Rb4Mg4BiAs3 (I4mm) was studied in SCAN+rVV10 (remark: doubtful: it includes the strain energy of another functional's geometry), where its formation energy referenced to the P4/nmm phases of RbMgAs and RbMgBi equals 17.76 meV atom⁻¹.